MgBeCd2Te4(010) (No. 8), t_film = 6.6 Å | MS1 | computed VBM–CBM gap: 2.1 eV